Simulation summary

Compound, Space group, Theory, Result
cesium tin selenide (Cs₂SnSe₃), C2/m, r²SCAN+rVV10, specific heat capacity at constant volume cV (T = 298 K) 0.234 kJ/(kg K)
intermetallic CaCu₄Al₈, I4/mmm, r2SCAN, mean vibrational wavenumber of the Ca sublattice 205 cm-1; mean vibrational wavenumber of the Cu sublattice 150 cm-1; mean vibrational wavenumber of the Al sublattice 258 cm-1